First-principles data

IrSi (Pnma), interstitial Ar (Ar_i) diffusion, kick-out path with Ar replacing lattice Si, fastest axis [010] / r2SCAN + harmonic transition-state theory (remark: not checked against measurements; the small cell strains the interstitial, raising its energy; the small cell strains the saddle, raising its energy; one saddle of the network is mostly a move of host atoms, with an assumed prefactor; a lower path may have been missed; most of the impurity would be trapped at vacancies, so a measured diffusivity would be lower) / log10 of the diffusivity in m²/s (100 °C): -39.5 / log10 of the diffusivity in m²/s (400 °C): -25.1 / log10 of the diffusivity in m²/s (800 °C): -18.4 / activation energy of diffusion (Arrhenius slope at 400 °C): 2.39 eV / log10 of the diffusion prefactor D0 in m²/s (400 °C): -7.2
Ti2CN (I41/amd), interstitial F (F_i) diffusion, parallel to [001], the direction of highest diffusivity, at equilibrium F replaces one N and pushes it off its site / PBEsol + harmonic transition-state theory on rescaled r2SCAN geometries and vibrations (remark: not checked against measurements; the lowest interstitial has a host atom off its site, which may take a high barrier to reach; in the undisturbed crystal it would dissolve less, bind to vacancies much more strongly and perhaps move faster; most of the impurity would be trapped at vacancies, so a measured diffusivity would be lower; reaching this path from the most stable site may cost more) / log10 of the diffusivity in m²/s (100 °C): -44.1 / log10 of the diffusivity in m²/s (400 °C): -27.7 / log10 of the diffusivity in m²/s (800 °C): -20.1 / activation energy of diffusion (Arrhenius slope at 400 °C): 2.72 eV / log10 of the diffusion prefactor D0 in m²/s (400 °C): -7.3
NiSi (Pnma), I migration by the interstitial mechanism, at rest I takes a site of Si and pushes that atom out, in the fastest direction, along [010] / PBEsol + harmonic transition-state theory on rescaled r2SCAN geometries and vibrations (remark: not checked against measurements; the lowest interstitial has a host atom off its site, which may take a high barrier to reach; the small cell strains the interstitial, raising its energy; the small cell strains the saddle, raising its energy; one saddle of the network is mostly a move of host atoms, with an assumed prefactor; most of the impurity would be trapped at vacancies, so a measured diffusivity would be lower) / log10 of the diffusivity in m²/s (100 °C): -34.1 / log10 of the diffusivity in m²/s (400 °C): -22.0 / log10 of the diffusivity in m²/s (800 °C): -16.3 / activation energy of diffusion (Arrhenius slope at 400 °C): 2.02 eV / log10 of the diffusion prefactor D0 in m²/s (400 °C): -6.8
VC (Fm-3m), interstitial F (F_i) diffusion, stable configuration: substitutional F on the C sublattice plus the ejected C atom / PBEsol + harmonic transition-state theory on rescaled r2SCAN geometries and vibrations (remark: not checked against measurements; run without spin, though r2SCAN would give the crystal moments; the small cell strains the saddle, raising its energy; a lower path may have been missed; most of the impurity would be trapped at vacancies, so a measured diffusivity would be lower) / log10 of the diffusivity in m²/s (100 °C): -58.4 / log10 of the diffusivity in m²/s (400 °C): -35.1 / log10 of the diffusivity in m²/s (800 °C): -24.4 / activation energy of diffusion (Arrhenius slope at 400 °C): 3.87 eV / log10 of the diffusion prefactor D0 in m²/s (400 °C): -6.2
NiSi2 (Fm-3m), O migration by the interstitial mechanism / PBEsol + harmonic transition-state theory on rescaled r2SCAN geometries and vibrations (remark: not checked against measurements) / log10 of the diffusivity in m²/s (100 °C): -16.5 / log10 of the diffusivity in m²/s (400 °C): -12.1 / log10 of the diffusivity in m²/s (800 °C): -10.0 / activation energy of diffusion (Arrhenius slope at 400 °C): 0.73 eV / log10 of the diffusion prefactor D0 in m²/s (400 °C): -6.6
one chlorine atom introduced into the amorphous Ti42Si8N50 structure, without quantum tunnelling, averaged across cells / RPBE + harmonic transition-state theory on rescaled r2SCAN geometries and vibrations (remark: not checked against measurements; a most stable site has a host atom moved to another place, and a lower one may have been missed; the glass itself settled at a site, which makes this unsure; a site's energy may be too low, if the glass itself settled; the glass itself settled at a saddle, which makes this unsure; mostly host atoms move at a saddle, so the prefactor is poor; for H in metallic glasses such barriers are mostly above the measured ones; a learned potential made the glass; may be off by several orders of magnitude) / log10 of the diffusivity in m²/s (25 °C): -67.6 / log10 of the diffusivity in m²/s (100 °C): -55.4 / log10 of the diffusivity in m²/s (400 °C): -33.8
one boron atom introduced into the amorphous TiSi structure, without quantum tunnelling, averaged across cells / PBEsol + harmonic transition-state theory on rescaled r2SCAN geometries and vibrations (remark: not checked against measurements; the chain of hops may not join up in DFT; for H in metallic glasses such barriers are mostly above the measured ones; a learned potential made the glass; may be off by several orders of magnitude) / log10 of the diffusivity in m²/s (25 °C): -43.3 / log10 of the diffusivity in m²/s (100 °C): -35.9 / log10 of the diffusivity in m²/s (400 °C): -22.8
NbSi2 (P6222), interstitial B (B_i) diffusion, slowest direction, parallel to [001] / RPBE + harmonic transition-state theory on rescaled r2SCAN geometries and vibrations (remark: not checked against measurements) / log10 of the diffusivity in m²/s (100 °C): -36.1 / log10 of the diffusivity in m²/s (400 °C): -22.6 / log10 of the diffusivity in m²/s (800 °C): -16.3 / activation energy of diffusion (Arrhenius slope at 400 °C): 2.24 eV / log10 of the diffusion prefactor D0 in m²/s (400 °C): -5.8
one bromine atom introduced into the amorphous TiSi structure, without quantum tunnelling, averaged across cells / RPBE + harmonic transition-state theory on rescaled r2SCAN geometries and vibrations (remark: not checked against measurements; a site's energy may be too low, if the glass itself settled; a most stable site has a host atom moved to another place, and a lower one may have been missed; a saddle's energy may be too low, if the glass itself settled; an unconverged hop may be higher; the chain of hops may not join up in DFT; mostly host atoms move at a saddle, so the prefactor is poor; for H in metallic glasses such barriers are mostly above the measured ones; a learned potential made the glass; may be off by several orders of magnitude) / log10 of the diffusivity in m²/s (25 °C): -53.8 / log10 of the diffusivity in m²/s (100 °C): -44.4 / log10 of the diffusivity in m²/s (400 °C): -27.8
Ni2Si (Pnma), interstitial B (B_i) diffusion, fastest direction: [010] / RPBE + harmonic transition-state theory on rescaled r2SCAN geometries and vibrations (remark: not checked against measurements; most of the impurity would be trapped at vacancies, so a measured diffusivity would be lower; reaching this path from the most stable site may cost more) / log10 of the diffusivity in m²/s (100 °C): -11.9 / log10 of the diffusivity in m²/s (400 °C): -9.6 / log10 of the diffusivity in m²/s (800 °C): -8.6 / activation energy of diffusion (Arrhenius slope at 400 °C): 0.37 eV / log10 of the diffusion prefactor D0 in m²/s (400 °C): -6.8
TiSi2 (Cmcm), I migration by the interstitial mechanism, at rest I takes a site of Si and pushes that atom out, in the slowest direction, along [010] / r2SCAN + harmonic transition-state theory (remark: not checked against measurements; the lowest interstitial has a host atom off its site, which may take a high barrier to reach; the small cell strains the interstitial, raising its energy; the small cell strains the saddle, raising its energy; a lower path may have been missed; most of the impurity would be trapped at vacancies, so a measured diffusivity would be lower; reaching this path from the most stable site may cost more) / log10 of the diffusivity in m²/s (100 °C): -51.2 / log10 of the diffusivity in m²/s (400 °C): -31.2 / log10 of the diffusivity in m²/s (800 °C): -21.9 / activation energy of diffusion (Arrhenius slope at 400 °C): 3.32 eV / log10 of the diffusion prefactor D0 in m²/s (400 °C): -6.4
IrAl (Pm-3m), interstitial Br (Br_i) diffusion / r2SCAN+rVV10 + harmonic transition-state theory on rescaled r2SCAN geometries and vibrations (remark: not checked against measurements; the real crystal is probably full of vacancies, unlike this ideal one; the small cell strains the interstitial, raising its energy; the small cell strains the saddle, raising its energy; the path seems to pass a lower site, so the real barrier is higher; most of the impurity would be trapped at vacancies, so a measured diffusivity would be lower) / log10 of the diffusivity in m²/s (100 °C): -21.8 / log10 of the diffusivity in m²/s (400 °C): -15.4 / log10 of the diffusivity in m²/s (800 °C): -12.4 / activation energy of diffusion (Arrhenius slope at 400 °C): 1.06 eV / log10 of the diffusion prefactor D0 in m²/s (400 °C): -7.4
TaSi2 (P6222), C migration by the interstitial mechanism, in the slowest direction, within the (001) plane / r2SCAN+rVV10 + harmonic transition-state theory on rescaled r2SCAN geometries and vibrations (remark: not checked against measurements; most of the impurity would be trapped at vacancies, so a measured diffusivity would be lower) / log10 of the diffusivity in m²/s (100 °C): -16.8 / log10 of the diffusivity in m²/s (400 °C): -12.0 / log10 of the diffusivity in m²/s (800 °C): -9.7 / activation energy of diffusion (Arrhenius slope at 400 °C): 0.80 eV / log10 of the diffusion prefactor D0 in m²/s (400 °C): -6.0
TiSi (Pnma), interstitial Br (Br_i) diffusion, parallel to [010], the direction of highest diffusivity, at equilibrium Br replaces one Si and pushes it off its site / r2SCAN+rVV10 + harmonic transition-state theory on rescaled r2SCAN geometries and vibrations (remark: not checked against measurements; the lowest interstitial has a host atom off its site, which may take a high barrier to reach; in the undisturbed crystal it would dissolve less, bind to vacancies more strongly and perhaps move faster; the small cell strains the interstitial, raising its energy; the small cell strains the saddle, raising its energy; one saddle of the network is mostly a move of host atoms, with an assumed prefactor; most of the impurity would be trapped at vacancies, so a measured diffusivity would be lower; reaching this path from the most stable site may cost more) / log10 of the diffusivity in m²/s (100 °C): -27.3 / log10 of the diffusivity in m²/s (400 °C): -18.3 / log10 of the diffusivity in m²/s (800 °C): -14.1 / activation energy of diffusion (Arrhenius slope at 400 °C): 1.49 eV / log10 of the diffusion prefactor D0 in m²/s (400 °C): -7.1
W2C (P-31m), interstitial Cl (Cl_i) diffusion, easiest diffusion direction, lying in (001) / PBEsol + harmonic transition-state theory on rescaled r2SCAN geometries and vibrations (remark: not checked against measurements; the barrier for three-dimensional diffusion is at rougher settings; most of the impurity would be trapped at vacancies, so a measured diffusivity would be lower; reaching this path from the most stable site may cost more) / log10 of the diffusivity in m²/s (100 °C): -18.4 / log10 of the diffusivity in m²/s (400 °C): -13.1 / log10 of the diffusivity in m²/s (800 °C): -10.6 / activation energy of diffusion (Arrhenius slope at 400 °C): 0.89 eV / log10 of the diffusion prefactor D0 in m²/s (400 °C): -6.4
RuSi (Pm-3m), interstitial Ar (Ar_i) diffusion, stable configuration: substitutional Ar on the Si sublattice plus the ejected Si atom / RPBE + harmonic transition-state theory on rescaled r2SCAN geometries and vibrations (remark: not checked against measurements; the small cell strains the interstitial, raising its energy; the small cell strains the saddle, raising its energy; most of the impurity would be trapped at vacancies, so a measured diffusivity would be lower) / log10 of the diffusivity in m²/s (100 °C): -28.0 / log10 of the diffusivity in m²/s (400 °C): -19.0 / log10 of the diffusivity in m²/s (800 °C): -14.8 / activation energy of diffusion (Arrhenius slope at 400 °C): 1.50 eV / log10 of the diffusion prefactor D0 in m²/s (400 °C): -7.8